Compound, Theory, Remark, Result
Fm-3m Pt(110) on Pmc21 ScAlN2(110) [wurtzite (10-10)], r²SCAN+rVV10, this method failed a lab check: work of separation, W_sep 3.06 J m⁻²
In0.6875Al0.1875Ga0.125P/AlAs (substrate: GaAs(110)), HSE06 + spin-orbit coupling, -, conduction-band edge of the second layer above that of the first layer -0.066 eV; valence-band edge of the first layer above that of the second layer 0.072 eV; calculated band gap of the first layer 1.963 eV; calculated band gap of the second layer 1.969 eV